When monoclinic Li2Cu2In8AsP3S8 (No. 6) is calculated with HSE06 (remark: doubtful: it includes the strain energy of another functional's geometry), the energy of mixing from LiCuIn4As2S4 and LiCuIn4P2S4 in the Pmn21 structure is 0.776 meV/atom.